Simulation summary

RbB2F7 (Cm) / DFT-HSE06 / computed minimum vertical gap between the valence and conduction bands: 10.37 eV
FeAsTe (P21/c) / DFT-HSE06 / computed minimum vertical gap between the valence and conduction bands: 0.49 eV
orthorhombic In2O2IBr (Pmm2) / DFT-HSE06 / computed minimum vertical gap between the valence and conduction bands: 2.19 eV
tetragonal LiBF4 (I-4) / DFT-HSE06 / computed minimum vertical gap between the valence and conduction bands: 10.53 eV